Calculated properties

crystal & symmetry & functional & result \\
\hline
WYN3 & C2/c, no. 15 & HSE06 & theoretical Eg^dir 3.51 eV; theoretical fundamental gap including spin–orbit effects 3.33 eV; theoretical density 6.86 g/cm3; E_hull (compound itself excluded from the hull) 24 meV/atom \\
Cs5GeBi2As & Pnma & HSE06 & theoretical Eg^dir 0.86 eV; theoretical density 4.94 g/cm3; E_hull (compound itself excluded from the hull) 13 meV/atom \\